* monoclinic gallium sesquioxide, nearest-neighbor Vac_Ga–Mg_Ga pair, on the Ga site with 4 O neighbours at a mean 1.84 Å and the Ga site with 6 O neighbours at a mean 2.00 Å, net spin 1 μB at charge +1 and 2 μB at charge 0, in a metastable form at charge +1 and 0: HSE06 hybrid DFT (remark: the same atoms are lower as another defect; may be a broken-symmetry spin state; one charge is never the lowest (negative U); the pair isn't bound at some charges; the carrier changes its orbital on the way; the host also self-traps holes; such barriers missed their lab check, and real ones can be far lower) nonradiative hole capture barrier in the Marcus approximation, charge state 0 before capture 0.00 eV
* ferroelectric orthorhombic hafnium(IV) oxide, nearest-neighbor Y_Hf–C_O pair, charge +1, at a 3-fold site of O, C1 symmetry, atom: the defect's C, with 2 O and 2 Hf as neighbours: r2SCAN meta-GGA Einstein frequency along the stiffest axis (all other atoms fixed) 883 cm^-1, second-highest vibrational wavenumber from the single-atom partial Hessian (all other atoms frozen) 573 cm^-1, single-atom vibrational frequency in the softest direction with all other atoms frozen 514 cm^-1
* bare (10-10) facet of hexagonal wurtzite ZnO, N atom (in C6H18N3Zr; bonded to 2 C and Zr, and to Zn of the surface; one of 2 alike) of the adsorbed product of the step Zr(NMe2)4 → Zr(NMe2)3* + NMe2*, coverage 0.75 per nm²: HSE06 ΔSCF on r²SCAN+rVV10 geometries (remark: its lab check passed, but had no case like this; the product may have lower forms) N 1s binding energy (referenced to the vacuum level of the adsorbate-free surface, calibrated to one measured line) 403.83 eV
* peracetic acid oxidation of the Si–H bond of the Si model cluster SiH(SiH3)(OH)–H in aqueous solution, 3 further explicit waters, etchant at 1 mol/L, multistep oxidation: ωB97M-V/C-PCM//B3LYP-D4 (remark: this method missed its lab check) Gibbs free energy of association of the separated reactants into the reactant complex at 25 °C 25.5 kJ/mol, ΔG of the first intermediate (adduct) vs. separated reactants at 25 °C 81.2 kJ/mol, TS2 free energy vs. free reactants (2 H transfers, 25 °C) 87.8 kJ/mol, Gibbs energy ΔG of the 2nd intermediate (addition complex) relative to the infinitely separated reactants at 25 °C 29.1 kJ/mol, Gibbs energy of the third transition state relative to the separated reactants (H-O forms, Si-H breaks, O-O breaks and 3 H transfers, 25 °C) 106.0 kJ/mol, Gibbs free energy of the product complex relative to the separated reactants at 25 °C -423.3 kJ/mol
* a shorted capacitor of tetragonal (P4mm) PbTiO3 (001) between Fe(001) electrodes, 17 cation planes thick, ending in TiO2, bcc Fe strained to fit the film, abrupt single-domain model: PBEsol with a finer k-mesh on r²SCAN+rVV10 geometries (remark: the same calculation in HSE06 missed its lab check; carriers spilled into the film in r2SCAN+rVV10, so barriers and fields reflect a pinned band edge, not the interface; electrons in the film probably pin an interface's barrier) n-type Schottky barrier with polarisation pointing away from the interface 0.26 eV, EC − EF at the interface that the polarisation points towards -0.27 eV, Schottky barrier for holes ΦBp (P away from the contact) 1.39 eV, p-type Schottky barrier with polarisation pointing towards the interface 1.93 eV
* an O vacancy near the interface of orthorhombic Hf0.5Zr0.5O2(100) on amorphous Al2O3, 3.9 Å into the amorphous Al2O3 from interface 2, at a site bonded to 3 Al, Fermi level at the VBM of orthorhombic Hf0.5Zr0.5O2, against O2 molecules: HISS (remark: one site in one model; not converged with the cell's size; not checked against measurements) defect formation energy E_f for q = 0 6.94 eV
* amorphous oxide of In and Ga in the atomic ratio 3:1, In atom (neighbours O at 2.11, 2.16, 2.16, 2.20, 2.20 and 2.24 Å; nearest metal In at 3.17 Å; 2.71 Å from the defect) at interstitial H (charge +1; as a hydroxyl; nearest metals In at 2.5 Å, In at 2.7 Å, In at 2.9 Å, In at 3.0 Å and In at 3.1 Å): HSE06 ΔSCF on r²SCAN geometries (remark: not checked against measurements; a learned potential made the glass; without the cell's charged background, about 0.2 eV higher per unit of positive charge) EB(In 3d) − ⟨EB(In 3d, defect-free film)⟩ 0.36 eV
* a single Si adatom on Al(110): transition-state theory on RPBE with r²SCAN+rVV10's prefactor (remark: the same calculation in r2SCAN+rVV10 missed its lab check on barriers) k_hop per path along the easiest direction (T = 25 °C) 1.2 s⁻¹, k_hop per path along the easiest direction (T = 100 °C) 410 s⁻¹, k_hop per path along the easiest direction (T = 250 °C) 310000 s⁻¹, k_hop per path along the easiest direction (T = 400 °C) 1.2e+07 s⁻¹
* one Sc atom replacing an Si atom in the topmost plane of the C54-TiSi2(131) surface terminated by both Si and Ti, axes a < b < c: rev-vdW-DF2 (remark: this method missed its lab check on pure metals) Sc-for-Si substitution energy vs. solid scandium and silicon 0.58 eV, E_seg (vs. equivalent site 4.6 Å deep, negative when this site is preferred) -0.39 eV
* dissociation of adsorbed N2H4 into 2 adsorbed NH2 on Ir(211) with 1.8 preadsorbed CH2CHCH2 per nm², 1.09 nm² cell: harmonic transition-state theory on r²SCAN+rVV10//rev-vdW-DF2 (remark: the same calculation in rev-vdW-DF2 missed its lab check on clean surfaces' barriers) log10(kf/s⁻¹) at 200 °C 10.3, log10(kf/s⁻¹) at 300 °C 10.9, log10(kf/s⁻¹) at 400 °C 11.3, log10(k_rev/s⁻¹) at 300 °C, per site at unit coverages -12.4
* atomic C on the N-terminated ε-TaN(10-11) surface, 1.2 C atoms/nm², most stable site: rev-vdW-DF2 lowest of the three vibrational frequencies of C (host atoms fixed) 369 cm^-1, C vib. freq. (fixed host, 2nd highest of 3 modes) 475 cm^-1, ν_max(C) (highest of 3 modes, fixed host) 593 cm^-1
* bare (10-10)-oriented AlN surface, ordered monolayer of the phosphonic acid C7H9O3P (R-PO(OH)2 → RPO3H* + H*, R = benzyl, H* on a surface anion), 2.59 molecules per nm², 2 per cell: BEEF-vdW on rev-vdW-DF2 geometries (remark: this kind of calculation missed its lab check; such changes were mostly too negative; protons moved, so the layer isn't quite the equation's product) work function shift relative to the uncoated surface, from the vacuum potential step in the absence of band bending 0.61 eV
* non-crystalline In–Ga–Zn oxide with [In]:[Ga]:[Zn] = 1:4:1, O atom (bonded to 2 Ga and 1 Zn at 1.82 to 1.90 Å), defect-free, quenched sample 4: r²SCAN with semicore states (remark: such values missed their lab check; a learned potential made the glass) NQCC C_Q for ¹⁷O 5.39 MHz
* amorphous oxide of In and Ga in the atomic ratio 2:1, O atom (bonded to 1 In and 1 Ga; to 2 In and 1 Ga without the defect; 1.51 Å from the defect) at interstitial H (charge +1; as a hydroxyl; nearest metals In at 2.3 Å, Ga at 2.4 Å, Ga at 2.7 Å, In at 3.0 Å and In at 3.2 Å): r2SCAN meta-GGA (remark: such values missed their lab check; a learned potential made the glass) NQCC C_Q for ¹⁷O -5.88 MHz, quadrupole asymmetry parameter η 0.71
* gas-phase dissociative ionization e⁻ + Ta(NtBu)Br → Ta(NtBu) + Br⁺ + 2 e⁻: CCSD(T)//ωB97X-D3(BJ) (remark: not checked against measurements; includes a large, rough spin-orbit shift; a ground state's spin is unsure) thermodynamic energy threshold E_thr at 0 K 15.44 eV
* a free-standing (101) film of 6 cation layers cut from anatase (I41/amd) TiO2, 2×1 cell, bare, doped with 1 Hf for Ti per 39 Å² cell, dopants in the second cation layer: one-shot HSE06 on r²SCAN+rVV10 orbitals and geometries (remark: the same calculation in r2SCAN+rVV10 missed its lab check) segregation energy from the film's middle (negative if favorable) -0.048 eV per Hf
* corundum (aluminum(III) oxide), P_i, charge -1, no free-carrier scattering, 1e20 defects/cm³, averaged over directions: r²SCAN + T-matrix and Boltzmann transport (remark: this method missed its lab check on dopants that give free carriers; the defect's scattering is probably a little low) κL (300 K, massless defect, IFC perturbation only) 25.1 W/mK
* F interstitial in an amorphous In-Ga mixed oxide (In:Ga = 1:2 by moles of metal), charge -1, as a fluoride ion, with F bonded to Ga at 1.98 Å, In at 2.17 Å, In at 2.29 Å: r2SCAN meta-GGA (remark: a learned potential made the glass) largest harmonic vibrational wavenumber with only the defect atoms free to move 441 cm^-1, Bader charge of that F -0.80 e
* gas-phase reaction WCl5I + HI → WCl4I2 + HCl: transition-state theory with Eckart tunneling on r²SCAN-D4//ωB97X-D3(BJ) (remark: the same calculation in ωB97M-V missed its lab check on rates) log10 of the bimolecular rate constant in cm³/(molecule·s) at 100 °C (high-pressure limit) -31.1, log10 of the bimolecular rate constant in cm³/(molecule·s) at 200 °C (high-pressure limit) -27.3, log10 of the bimolecular rate constant in cm³/(molecule·s) at 300 °C (high-pressure limit) -24.8, log10 of the bimolecular rate constant in cm³/(molecule·s) at 400 °C (high-pressure limit) -23.0
* amorphous InGaZnO4 (a-InGaZnO4), Zn atom (with a share of the trapped electrons; neighbours O at 1.99, 2.00 and 2.02 Å; nearest metal Ga at 2.44 Å; 1.86 Å from the defect) at an O vacancy with one H 3.4 Å away (charge -1; as H on metal; the missing O was bonded to 3 In and 1 Ga; the metals nearest to the vacant site are Ga at 1.5 Å, Zn at 1.9 Å, Ga at 2.2 Å, Zn at 3.2 Å and Ga at 3.3 Å): LAK ΔSCF on r²SCAN geometries (remark: not checked against measurements; a learned potential made the glass; metals trap two of the electrons, and in HSE06 such forms are almost never as stable as charge +1; without the cell's charged background, about 0.2 eV higher per unit of positive charge) EB(Zn 2p) − ⟨EB(Zn 2p, defect-free film)⟩ -0.51 eV
* regular Si-O bond near the interface of SiO2 on relaxed Si0.25Ge0.75(001), 2.1 Å into the amorphous SiO2 from interface 1, total charge 0, reaction: among the atoms of Si-O + H2, a step that breaks Si-O and H-H and forms Si-H and O-H: RPBE (remark: one path at one site in one model; not checked against measurements) initial-state energy, EIS, with the lone neutral site and H2 in the gas phase as the energy zero 0.19 eV, energy of the final state with respect to the neutral site plus free H2 2.01 eV
* atomic H adsorbed on Al-terminated NiAl(100): rev-vdW-DF2 shortest H–Al bond length between adsorbate and surface 1.60 Å
* α-gallium mononitride, La_Ga, charge +1, 1 unpaired electron, no free-carrier scattering, 1e20 defects/cm³: PBEsol (partly with r²SCAN force constants) + T-matrix and Boltzmann transport (remark: the same calculation in r2SCAN missed its lab check on dopants that give free carriers; leaves out scattering by the defect's spin or reorientation; rough, as its electronic state depends on the k-points; sensitive to a small gap between the defect's levels) average inverse relaxation time for phonon-defect scattering at 1 THz (mass term only) 0.052 ns⁻¹, average inverse relaxation time for phonon-defect scattering at 1.5 THz (mass term only) 0.31 ns⁻¹, average inverse relaxation time for phonon-defect scattering at 2 THz (mass term only) 1.2 ns⁻¹, average inverse relaxation time for phonon-defect scattering at 3 THz (mass term only) 16 ns⁻¹, average inverse relaxation time for phonon-defect scattering at 4 THz (mass term only) 65 ns⁻¹, average inverse relaxation time for phonon-defect scattering at 6 THz (mass term only) 24 ns⁻¹
* Ge(111) with one H bonded to every outermost Ge atom, etch step (*Ge)3GeI + I2(g) → (*Ge)2GeI2 + *GeI (I2 breaking the Ge-Ge back bond), 1.25 nm² cell: r²SCAN+rVV10 (remark: this method missed its lab check on barriers; a lower path may exist; other bonds change too) intrinsic activation energy (relative to the adsorbed reactant) 1.94 eV, energy of the transition state relative to the isolated reactants 1.51 eV, overall energy barrier (largest energy rise from any state to any later state) 1.94 eV